Simulation summary

Compound  Space group  System  Method  Remark  net spin within the atom's Voronoi cell [electrons]
monoclinic HfO2  P21/c  Nb on Hf's site next to Sr on Hf's site, charge 0, spin 1/2, about C1 symmetry, nucleus: Hf with 7 O at 2.03 to 2.28 Å, 3.89 Å from the atom with the most spin  r2SCAN on HSE06 geometries  this charge is never the stable one  0.005